Calculated properties

TlNaCdSnS₄ (I-4) by revPBE0+SOC → calculated VBM–CBM gap 3.76 eV
Nb-Ag-Au compound Nb₁₀AgAu (C2/m) by HSE06 → calculated VBM–CBM gap 0.00 eV
SnPb₃F₄Br₄ (Cm), +1.6% axial strain along [010] at fixed cross-section by HSE06 → calculated VBM–CBM gap 3.34 eV
TiSTe (R-3m) by HISS → calculated VBM–CBM gap 0.00 eV
Al₂Se₂S (Cm) by r2SCAN+D3(BJ) → calculated VBM–CBM gap 1.67 eV
Ag₂B (silver boride) (P-3m1) by HSE06 → calculated VBM–CBM gap 0.00 eV
SrPbHf₂S₆ (strontium lead hafnium sulfide) (Imm2) by HSE06 → calculated VBM–CBM gap 1.97 eV
ordered Mg₀.₂₅Hg₀.₇₅S (P3m1), +6.75% shear deformation between [1-100] and [0001] by PBEsol0 → calculated VBM–CBM gap 1.52 eV
Si₃C (P3m1), at a pressure of 6 GPa by HSE06 → calculated VBM–CBM gap 0.00 eV
Mg-Rh-In compound Mg₃Rh₃In (R-3m) by WC → calculated VBM–CBM gap 0.00 eV
HfZrN (hafnium zirconium nitride) (Pmn2₁) by LDA → calculated VBM–CBM gap 0.00 eV
CsIBr₂ (P6₃/mmc) by LDA (VWN) → calculated VBM–CBM gap 1.92 eV
MgZnS2 (P3m1), +3% uniaxial strain along [1-100] by RS-DDH → calculated VBM–CBM gap 3.99 eV
ScGe₂SbSeS₄ (Cm) by PBEsol → calculated VBM–CBM gap 0.80 eV
orthorhombic NiGe, ε_biax = +1.6% in the (010) plane by vdW-DF2 → calculated VBM–CBM gap 0.00 eV
ordered Ti₀.₅Hf₀.₅Ga₃ (P4/mmm) by HSE06 → calculated VBM–CBM gap 0.00 eV